1. rhombohedral HfTa3C3 (R3m, #160), W_Ta defect (site 3 of 3), on 1 of 12 sublattice sites: BLYP density of states within about 0.4 eV of the Fermi level 0.395 states/eV per atom
2. Pd2NiAu (R-3m), (11-20) surface, 5.5 Å film: r2SCAN meta-GGA surface energy 1.64 J/m²
3. trigonal Ta2NbSi3C6 (P3m1, #156), Nb_Si^× defect (site 1 of 3), supercell size: 36 atoms: HSE06 hybrid DFT density of states within about 0.4 eV of the Fermi level 0.119 states/eV per atom
4. tetragonal B5N4P (I-4, #82), S_N defect, on 1 of 16 sublattice sites: DFT (PBEsol) substitution energy 4.65 eV